Computed values

With B3LYP-D4/C-PCM with no outer waters, we obtain for the [Ge(C₂H₂O₃)(OH)₃]⁻ anion in water (trigonal bipyramidal, singlet, ligand bound by 1 alcohol O and 1 carboxyl O; ligand, in any protonation state: glycolate) a bond length from Ge to the ligand's alcohol O of 1.825 Å, a bond length from Ge to the ligand's carboxyl O of 2.031 Å, a shortest bond length from Ge to hydroxide of 1.803 Å and a longest bond length from Ge to hydroxide of 1.838 Å.